{"formula": "Ru(0001), with a quarter layer of O in hcp hollows (2×2)", "case": "reaction [C6H5N]* + Hf(NMe2)4 → NMe2* + [C6H5N]Hf(NMe2)3 (Hf(NMe2)4 = tetrakis(dimethylamido)hafnium) at a full inhibitor layer of aniline (bound by aniline → C6H6N* + ½ H2; 4.0 per nm²), less one molecule per cell,, 1.76 nm² cell", "xc": "r2SCAN+rVV10", "partial charge of the reacting Ru atom at the transition state from Bader analysis [e]": 0.41, "partial charge of the reacting Hf atom at the transition state from Bader analysis [e]": 2.50}
{"formula": "amorphous RuO₂ film on Ru(0001) bearing 3.8 OH/nm² (model of the native oxide on Ru)", "case": "reaction HfCl4 → HfCl3* + Cl* at a full inhibitor layer of 3-hexyne (bound by hexyne → C6H10*; 0.6 per nm²), slab cell with a surface area of 1.57 nm²", "xc": "r2SCAN+rVV10", "remark": "one patch of a glass that a learned potential made", "partial charge of the reacting Ru atom at the transition state from Bader analysis [e]": 1.16, "partial charge of the reacting O atom at the transition state from Bader analysis [e]": -1.02, "partial charge of the reacting Hf atom at the transition state from Bader analysis [e]": 2.53, "partial charge of the reacting Cl atom at the transition state from Bader analysis [e]": -0.55}